* substrate-free Hf0.5Zr0.5O2 film 5 cation layers thick, cut parallel to the (001) plane of the monoclinic P21/c crystal, alternating Hf and Zr planes, bare surfaces: r2SCAN+rVV10 (remark: not checked against measurements) surface stress along the cell's 5.11 Å edge (positive if tensile) 2.92 N/m, surface stress perpendicular to the cell's 5.11 Å edge (positive if tensile) 4.24 N/m, magnitude of the shear surface stress along the cell's 5.11 Å edge 0.15 N/m